Calculated properties

Crystal & Space group & Case & Functional & Remark & Result \\
\hline
HfTe & #129 & freestanding sheet, 3-layer stack & DFT (LDA) & - & electronic density of states near the Fermi level (within about 0.2 eV) 0.655 states/eV per atom \\
ZrHf2Se3S3 & Cm & - & rMS-RPBEl & doubtful: it includes the strain energy of another functional's geometry & ΔE$_{mix}$ vs. P$\bar{3}$1m ZrHf$_{2}$Se$_{6}$ and P$\bar{3}$1m ZrHf$_{2}$S$_{6}$ -0.426 meV/atom \\
Cd7S3Se2Te2 & Imm2 & - & HSE03 & - & computed largest spacing between adjacent energy levels near the Fermi level 1.080 eV; computed energy of the lowest unoccupied state relative to the highest occupied state 1.080 eV \\
CaLa$_{2}$Ni$_{2}$(100) surface & #65 & 4.1 Å thick film & DFT (LDA) & doubtful: it includes the strain energy of another functional's geometry & surface energy 0.94 J/m² \\
ScAgZn$_{2}$ & #225 & neutral Sc-on-Ag antisite, 32-atom supercell, referenced to the pure elements & DFT-r2SCAN & - & formation energy 0.02 eV \\
Y5AuTe4 & - & (001) film, about 9 Å thick (on the ordered crystal's own axes), with Sc for the outermost Y & DFT-HSE06 & - & electronic density of states near the Fermi level (within about 0.2 eV) 0.482 states/eV per atom \\
Zr$_{2}$TiAl$_{3}$ & #194 & - & HSE12s & - & electronic density of states near the Fermi level (within about 0.4 eV) 0.675 states/eV per atom \\
HfAu4Ga & Cmmm & (100) surface, 9.8 Å film & r2SCAN+SOC & - & electronic density of states near the Fermi level (within about 0.2 eV) 0.407 states/eV per atom \\
CaRu$_{4}$Sn$_{6}$ & #121 & - & DFT-r2SCAN & - & lattice parameter a 6.886 Å; cell length c 9.845 Å \\
HfTi$_{2}$C$_{2}$N & #107 & neutral C monovacancy (next to 4 Hf and 2 Ti), 30-atom supercell, referenced to the pure elements & DFT-PBEsol & - & formation energy 0.63 eV \\
SrPdZnGe$_{2}$(100) surface & #119 & 6.4 Å thick film & DFT-r2SCAN & - & surface energy 1.03 J/m² \\
RbLaTl2I6 & R3 & - & DD-RSH-CAM & - & computed largest spacing between adjacent energy levels near the Fermi level 4.725 eV; computed energy of the lowest unoccupied state relative to the highest occupied state 4.725 eV \\
Mn2TiSe4 & Cm & (010) surface, 8.7 Å film & DFT-r2SCAN & - & computed electronic band gap 0.00 eV \\
Tl5BiTe4 & C2/m & (100) surface, 9.6 Å film & DFT-PBEsol & - & computed electronic band gap 0.39 eV \\
Ti$_{2}$FeCoSb$_{2}$ & #160 & - & DFT-r2SCAN & doubtful & elastic constant C$_{13}$ 83.07 GPa; elastic constant C$_{33}$ 221.9 GPa; elastic constant C$_{44}$ 79.04 GPa; largest local magnetic moment (spin contribution) 1.874 μB; Poisson's ratio (Hill) 0.265; aggregate compressional wave velocity V$_{P}$ 5.547 km s⁻¹ \\
RbLi2InCl6 & R-3 & (11-20) surface, 12.7 Å film & vdW-DF-C09 & - & computed minimum direct band gap 3.263 eV \\
InSn$_{5}$(010) surface & #65 & 21.6 Å thick film & DFT-PBEsol & - & E$_{vac}$ − E$_{F}$ 4.11 eV \\
ZnGaSnSb$_{3}$ & #44 & neutral Sb-on-Sn antisite, 30-atom supercell, referenced to the pure elements & DFT-HSE06 & doubtful: it includes the strain energy of another functional's geometry & formation energy 1.00 eV \\
TlSe-type InGaSe2 & I4/mcm & (100) surface, 8.1 Å film & DFT (LDA) & - & surface energy 0.23 J/m² \\
Ru2Al3 & I4/mmm & W substituting for Ru, 1 in 10 & DFT-PBEsol & - & substitutional energy 2.23 eV \\
RuRh$_{2}$Ga$_{3}$ & #164 & - & DFT-PBEsol & - & electronic density of states near the Fermi level (within about 0.4 eV) 0.270 states/eV per atom \\
Sr$_{2}$Au$_{3}$Bi & #69 & neutral Au self-interstitial, calculated in a cell of 36 atoms & DFT-r2SCAN & - & electronic density of states near the Fermi level (within about 0.4 eV) 0.277 states/eV per atom \\
NaTmS$_{2}$O$_{8}$(010) surface & #11 & 6.9 Å thick film & DFT-PBEsol & - & surface energy 0.31 J/m² \\
K$_{2}$SnSeTe & #2 & - & DFT (LDA) & - & computed largest spacing between adjacent energy levels near the Fermi level 0.861 eV; computed energy of the lowest unoccupied state relative to the highest occupied state 0.861 eV \\